Task: estimate the GGA-PBEsol result for tetragonal Au4 Ca1 Pt2 (I4/mmm).
Answer: bulk modulus 156 GPa

Q: What does GGA-PBEsol give for tetragonal Au1 Rh2 Zr2 (P4/mbm)?
A: The bulk modulus is 174 GPa.

Task: estimate the r²SCAN result for the neutral point defect V_Al in orthorhombic Al1 Lu1 Si1 (Cmcm) (cell size N_atoms = 36).
Answer: mean outward shift of the defect site's first shell of neighbours -0.021 Å and largest shift of a host atom 0.073 Å

Q: What does LDA give for an orthorhombic Mg1 Sc1 Zr2(110) slab (Pmm2) (5.1 Å thin film) (remark: doubtful: it includes the strain energy of another functional's geometry)?
A: The surface energy is 1.32 J/m².

Task: estimate the GGA-PBEsol result for triclinic Na2 Ni2 S4 Ti1 (P-1).
Answer: density of states within about 0.4 eV of the Fermi level 0.618 states/eV per atom

Q: What does PET-OMat-S (machine-learned potential) give for Ta2VFe (P4/mmm)?
A: The formation energy is -0.12 eV per atom.

Q: What does TASK give for Zr substituting for Sc in Lu2ScAlO6 (C2/m) (1 in 4)?
A: The net spin moment of the cell is 1 μB and the largest spin moment on one atom is 0.545 μB.

Task: estimate the r²SCAN result for Ge substituting for Cu in Ba2CuO3 (Immm) (1 in 5).
Answer: density of states within about 0.4 eV of the Fermi level 0.116 states/eV per atom

Q: What does HSE give for a rhombohedral Au4 La1 Mg2 Zn1(11-20) slab (R-3m) (6.8 Å thin film) (remark: doubtful: it includes the strain energy of another functional's geometry)?
A: The surface energy is 0.92 J/m².

Task: estimate the r²SCAN result for a slab cut parallel to the (100) plane of B1 C1 Co1 Zr1 (around 10 Å in thickness, indices relative to the ordered structure's axes, outermost Co exchanged for Fe).
Answer: net magnetic moment 0.14 μB per atom

Task: estimate the r²SCAN result for the neutral point defect Frᵢ in trigonal At1 Fr1 Mn1 O6 (P312) (cell size N_atoms = 27) (remark: not the ground state).
Answer: net spin moment of the cell 8 μB and largest spin moment on one atom 2.485 μB

Task: estimate the GGA-PBEsol result for monoclinic Al4 As5 In3 P2 (Cm).
Answer: elastic Debye temperature 326.0 K and hole mass (harmonic mean over directions) 0.195 m_e